Calculated properties

Crystal  Space group  Theory  Result
CuGaAl2  P4/mmm  r2SCAN  mean Bader basin volume (Cu) 17.4 Å³; mean Bader basin volume (Ga) 18.5 Å³; mean Bader basin volume (Al) 11.8 Å³
ZrCoAl  P-62m  r2SCAN  mean Bader basin volume (Zr) 14.3 Å³; mean Bader basin volume (Co) 21.7 Å³; mean Bader basin volume (Al) 11.2 Å³